First-principles data

formula & system & theory & remark & result \\
\hline
α-cristobalite SiO2(101) with 4.9 × 10¹⁴ NH2 cm⁻² & etch step (*O)3Si(NH2) + HF(g) → (*O)2SiF(NH2) + *OH (HF breaking the Si-O back bond), lateral cell size: 1.63 nm² & r2SCAN+rVV10 & the surface is metastable, as it has a lower form & length of the new Si-F bond in the product 1.61 Å; length of the new O-H bond in the product 0.96 Å \\
amorphous InGaZnO4 of low density (5.53 g/cm³) & O vacancy with one H 2.6 Å away (charge 0; as H on metal; the missing O was bonded to 1 Ga and 3 Zn; the metals nearest to the vacant site are Ga at 2.0 Å, Zn at 2.3 Å, Zn at 2.6 Å, Zn at 2.8 Å and Zn at 3.3 Å) & hybrid DFT (HSE06) & not checked against measurements; a learned potential made the glass; the structure isn't a minimum in HSE06; it may ionize in a larger cell & energy relative to the mean of the two neighbouring charge states (positive if this form is never stable) 0.54 eV \\